Simulation summary

1. ZnAl4 (R-3m): DFT (r2SCAN) mass per unit volume 3.68 g/cm3, E_hull (compound itself excluded from the hull) 12 meV atom⁻¹, E_coh 3.16 eV atom⁻¹, DOS at EF 0.32 per eV per atom
2. ordered Sn0.5Si0.5O2 (I4_1/amd, tetragonal): r²SCAN+rVV10 mass per unit volume 5.55 g/cm3, E_coh 5.65 eV atom⁻¹
3. MnHfTi4O12 (Cmmm, orthorhombic): r²SCAN+U mass per unit volume 5.36 g/cm3, E_hull (compound itself excluded from the hull) 38 meV atom⁻¹
4. La2OTe2 (Pnma): DFT (r2SCAN) mass per unit volume 6.05 g/cm3, E_hull (compound itself excluded from the hull) 65 meV atom⁻¹, E_coh 5.58 eV atom⁻¹
5. MnAl7Nb8O31F (Pm, monoclinic): r²SCAN0 mass per unit volume 4.42 g/cm3, E_hull (compound itself excluded from the hull) 29 meV atom⁻¹
6. YPdAu (I4mm): DFT (r2SCAN) mass per unit volume 10.84 g/cm3, E_coh 4.76 eV atom⁻¹, DOS at EF 0.48 per eV per atom
7. GaTi4Ge2SbO16 (Pmma, orthorhombic): r²SCAN+rVV10 mass per unit volume 5.31 g/cm3, E_hull (compound itself excluded from the hull) 28 meV atom⁻¹, E_coh 5.91 eV atom⁻¹
8. Zr5Al3N (P6_3/mcm, hexagonal): DFT (r2SCAN) mass per unit volume 5.53 g/cm3, E_hull (compound itself excluded from the hull) 53 meV atom⁻¹, E_coh 5.68 eV atom⁻¹, DOS at EF 0.63 per eV per atom
9. ZrSeS (P3m1): r²SCAN+rVV10 mass per unit volume 4.61 g/cm3, E_hull (compound itself excluded from the hull) 0 meV atom⁻¹, E_coh 5.58 eV atom⁻¹
10. Co4Mn3CrS8 (P-4, tetragonal): DFT (r2SCAN) mass per unit volume 3.82 g/cm3, E_hull (compound itself excluded from the hull) 63 meV atom⁻¹, E_coh 4.24 eV atom⁻¹
11. KBiSe2 (C2/c): r²SCAN+rVV10 mass per unit volume 5.63 g/cm3, E_hull (compound itself excluded from the hull) 37 meV atom⁻¹, E_coh 3.11 eV atom⁻¹
12. Pb2Sc14N10S3 (P-6m2, hexagonal): DFT (r2SCAN) mass per unit volume 5.20 g/cm3, E_hull (compound itself excluded from the hull) 41 meV atom⁻¹